DFT results

Interstitial F (F_i) in tetragonal lead titanium oxide was studied in DD-RSH-CAM (remark: the guest may have taken a host atom's site), where its distance from the F atom to its nearest neighbour, Ti (charge +2) equals 1.84 Å and its distance from the F atom to its nearest neighbour, Ti (charge +1) equals 1.85 Å.